DFT results

trigonal ScAl3SiC4 (11-20) in P3m1 was studied in r²SCAN, where its IP equals 4.62 eV.
Within r²SCAN, orthorhombic Sr2PdAs2 (110) in Immm is found to have an IP of 2.60 eV.
Within r²SCAN+rVV10, monoclinic Cs2SnO2 (10-2) in P21/c is found to have an IP of 3.15 eV.
cubic Ba2RuH6 (111) in Fm-3m was studied in r²SCAN+rVV10, where its IP equals 2.87 eV.
Within r²SCAN, cubic PaReO6 (101) in Fd-3m is found to have an IP of 7.55 eV.
Within r²SCAN+D4, the (001) surface of ThPBr in Pmmn is found to have an IP of 5.36 eV.
Within r²SCAN+rVV10, rhombohedral Ra3BiBO3 (11-20) in R3m is found to have an IP of 2.83 eV.
Within r²SCAN+rVV10, rhombohedral Li2Ce4N4Se3 (0001) in R3m is found to have an IP of 3.92 eV.
α-YSF (001) was studied in r²SCAN, where its IP equals 6.95 eV.
trigonal PbO2 (0001) in P-3m1 was studied in optB86b-vdW, where its IP equals 8.08 eV.
The (0001) surface of Zn2OF2 in P-3m1 was studied in r²SCAN+rVV10, where its IP equals 8.09 eV.
Within r²SCAN+rVV10, cubic LaPdBi (100) in F-43m is found to have an IP of 3.60 eV.